Simulation summary

Crystal & Space group & Theory & Result \\
\hline
Be$_{2}$ZnS$_{3}$ & Fdd2, No. 43 & r2SCAN+rVV10 & binding energy of a hydrogen-like donor 105.1 meV; orbital radius of a hydrogen-like donor 8.9 Å; static permittivity that screens a point charge 7.7 \\
BeHg$_{2}$Te$_{3}$ & Cmc2$_{1}$, No. 36 & r2SCAN+rVV10 & binding energy of a hydrogen-like donor 4.3 meV; orbital radius of a hydrogen-like donor 105.2 Å; static permittivity that screens a point charge 15.9 \\
Cu2ZnGeTe2S2 & Pmn21 & DFT-r2SCAN & binding energy of a hydrogen-like donor 42.5 meV; orbital radius of a hydrogen-like donor 14.0 Å; static permittivity that screens a point charge 12.0 \\
CdSO3 & P21/c & DFT-r2SCAN & binding energy of a hydrogen-like donor 282.5 meV; orbital radius of a hydrogen-like donor 3.5 Å; static permittivity that screens a point charge 8.1 \\
Ta$_{3}$YO$_{9}$ & P2$_{1}$, No. 4 & DFT-r2SCAN & binding energy of a hydrogen-like donor 17.5 meV; orbital radius of a hydrogen-like donor 10.6 Å; static permittivity that screens a point charge 38.7 \\
Zn5Te4Se & I-4 & r2SCAN+rVV10 & binding energy of a hydrogen-like donor 15.5 meV; orbital radius of a hydrogen-like donor 45.4 Å; static permittivity that screens a point charge 10.2 \\
AgRhCaH$_{6}$ & F-43m, No. 216 & DFT-r2SCAN & binding energy of a hydrogen-like donor 92.44 meV; orbital radius of a hydrogen-like donor 7.5 Å; static permittivity that screens a point charge 10.7 \\
TaCu$_{2}$AgSe$_{4}$ & P-42m, No. 111 & DFT-r2SCAN & binding energy of a hydrogen-like donor 381.5 meV; orbital radius of a hydrogen-like donor 3.0 Å; static permittivity that screens a point charge 6.3 \\
InCd$_{2}$CuS$_{4}$ & I-42m, No. 121 & DFT-r2SCAN & binding energy of a hydrogen-like donor 14.7 meV; orbital radius of a hydrogen-like donor 46.6 Å; static permittivity that screens a point charge 10.5 \\
Zn4Se3S & R3m & DFT-r2SCAN & binding energy of a hydrogen-like donor 24.6 meV; orbital radius of a hydrogen-like donor 31.4 Å; static permittivity that screens a point charge 9.3 \\
GaMg$_{2}$SbN$_{4}$ & Pc, No. 7 & DFT-r2SCAN & binding energy of a hydrogen-like donor 40.5 meV; orbital radius of a hydrogen-like donor 19.5 Å; static permittivity that screens a point charge 9.1 \\
Mg2ZnS3 & Cmc21 & r2SCAN+rVV10 & binding energy of a hydrogen-like donor 82.4 meV; orbital radius of a hydrogen-like donor 12.66 Å; static permittivity that screens a point charge 6.9 \\
Zn3BeS4 & R3m & r2SCAN+rVV10 & binding energy of a hydrogen-like donor 50.2 meV; orbital radius of a hydrogen-like donor 17.4 Å; static permittivity that screens a point charge 8.2 \\
AlHg$_{2}$AgSe$_{4}$ & I-42m, No. 121 & DFT-r2SCAN & binding energy of a hydrogen-like donor 2.5 meV; orbital radius of a hydrogen-like donor 155.9 Å; static permittivity that screens a point charge 18.6 \\
InMg$_{2}$CuS$_{4}$ & I-42m, No. 121 & DFT-r2SCAN & binding energy of a hydrogen-like donor 54.6 meV; orbital radius of a hydrogen-like donor 16.6 Å; static permittivity that screens a point charge 7.9 \\
CdLaRbS$_{3}$ & Cmcm, No. 63 & r2SCAN+rVV10 & binding energy of a hydrogen-like donor 57.57 meV; orbital radius of a hydrogen-like donor 12.2 Å; static permittivity that screens a point charge 10.6 \\
In$_{3}$TlS$_{5}$ & C2/m, No. 12 & DFT-r2SCAN & binding energy of a hydrogen-like donor 31.6 meV; orbital radius of a hydrogen-like donor 9.5 Å; static permittivity that screens a point charge 23.9 \\
hexagonal CrSi$_{2}$ & - & DFT (LDA) & binding energy of a hydrogen-like donor 3.6 meV; orbital radius of a hydrogen-like donor 34.3 Å; binding energy of a hydrogen-like acceptor 4.4 meV; orbital radius of a hydrogen-like acceptor 27.9 Å; static permittivity that screens a point charge 58.5 \\
Hg$_{2}$Na$_{2}$Se$_{3}$ & C2/c, No. 15 & DFT-r2SCAN & binding energy of a hydrogen-like donor 4.0 meV; orbital radius of a hydrogen-like donor 80.2 Å; static permittivity that screens a point charge 22.5 \\
Ga$_{2}$CaS$_{4}$ & Cccm, No. 66 & DFT-r2SCAN & binding energy of a hydrogen-like donor 77.2 meV; orbital radius of a hydrogen-like donor 9.0 Å; static permittivity that screens a point charge 10.6 \\
CdZn2Se3 & Cc & DFT-r2SCAN & binding energy of a hydrogen-like donor 17.1 meV; orbital radius of a hydrogen-like donor 42.7 Å; static permittivity that screens a point charge 9.8 \\
AlCd$_{2}$AgSe$_{4}$ & I-42m, No. 121 & DFT-r2SCAN & binding energy of a hydrogen-like donor 21.7 meV; orbital radius of a hydrogen-like donor 35.2 Å; static permittivity that screens a point charge 9.4 \\
GaSm$_{3}$O$_{6}$ & Cmc2$_{1}$, No. 36 & DFT-r2SCAN & binding energy of a hydrogen-like donor 45.4 meV; orbital radius of a hydrogen-like donor 11.2 Å; static permittivity that screens a point charge 14.0 \\
ordered ZnTe$_{0.8}$S$_{0.2}$ & Imm2, No. 44 & r2SCAN+rVV10 & binding energy of a hydrogen-like donor 19.1 meV; orbital radius of a hydrogen-like donor 36.6 Å; static permittivity that screens a point charge 10.3 \\
Zn2GeS4 & I-4 & DFT-r2SCAN & binding energy of a hydrogen-like donor 51.4 meV; orbital radius of a hydrogen-like donor 16.0 Å; static permittivity that screens a point charge 8.8 \\
monazite-type LaAsO4 & P21/c & DFT-r2SCAN & binding energy of a hydrogen-like donor 69.34 meV; orbital radius of a hydrogen-like donor 8.1 Å; static permittivity that screens a point charge 13.2 \\
AgAl5S8 & F-43m & DFT-r2SCAN & binding energy of a hydrogen-like donor 34.3 meV; orbital radius of a hydrogen-like donor 19.2 Å; static permittivity that screens a point charge 10.9 \\
HfOS & P2$_{1}$3, No. 198 & DFT-r2SCAN & binding energy of a hydrogen-like donor 76.8 meV; orbital radius of a hydrogen-like donor 6.18 Å; static permittivity that screens a point charge 15.3 \\
Na2PbIn2O6 & C2/m & DFT-r2SCAN & binding energy of a hydrogen-like donor 70.3 meV; orbital radius of a hydrogen-like donor 11.0 Å; static permittivity that screens a point charge 9.4 \\
Ba2CdSe3 & Pnma & DFT-PBEsol & binding energy of a hydrogen-like donor 18.4 meV; orbital radius of a hydrogen-like donor 28.0 Å; static permittivity that screens a point charge 13.9 \\
ordered Mg$_{0.25}$Hg$_{0.75}$S & P-43m, No. 215 & r2SCAN+rVV10 & binding energy of a hydrogen-like donor 5.5 meV; orbital radius of a hydrogen-like donor 78.6 Å; static permittivity that screens a point charge 16.7 \\
Zn$_{2}$HgTe$_{3}$ & Imm2, No. 44 & r2SCAN+rVV10 & binding energy of a hydrogen-like donor 5.6 meV; orbital radius of a hydrogen-like donor 95.3 Å; static permittivity that screens a point charge 13.5 \\